{"compound": "tetragonal TaW", "space_group": "#129", "method": "PET-OMAD-S (machine-learned potential)", "elastic constant C44 [GPa]": 79.60, "isotropic Poisson ratio (VRH)": 0.350, "polycrystalline longitudinal sound velocity [km s⁻¹]": 4.242, "polycrystalline transverse sound velocity [km s⁻¹]": 2.038, "θD from the mean sound velocity [K]": 267.3}